{"formula": "xenon (Xe)", "sg": "#225", "case": "4 GPa", "xc": "DFT-LDA", "elastic constant C44 [GPa]": 17.70, "Poisson's ratio (Hill average)": 0.307}
{"formula": "N-niobium(V) oxide", "case": "+2% (001) biaxial strain", "xc": "HSE06 hybrid DFT", "remark": "doubtful: the result may have an error that comes from the set-up or the analysis", "longest distance from O to its first shell of neighbours [Å]": 2.040}